{"compound": "Si(100)-(2×1):Cl with Cl–Si–Si–Cl dimers", "system": "surface Si atom (bonded to Cl and 2 Si, and to F of the adsorbate; 1.7 Å below the adsorbate-free surface's top heavy atom; one of 2 alike) beside reacted F2 (split into 2 × F (on Si)), adsorbed at a surface density of 0.85 × 10¹⁴ per cm²", "method": "r2SCAN+rVV10", "remark": "other products may be lower", "bond distance R(Si–Cl) [Å]": 2.06, "interatomic distance between bonded Si atoms [Å]": 2.37, "distance from surface Si to the bonded F atom of the adsorbate [Å]": 1.60}